crystal; space group; case; functional; donor ionization energy [eV]; energy of the defect's acceptor level (E_VBM = 0) [eV]; deepest defect level measured from the nearest band edge [eV]; photon energy ħω_max at the maximum of the defect emission band [eV]; defect capture barrier Eb (classical) [eV]
Pb5Zr3Ti2O15 (PZT 60/40); Cm, No. 8; Cu at the Pb position (Cu_{Pb}); r2SCAN, against HSE06's band edges; 2.85; 2.20; 1.67; 0.76; 0.10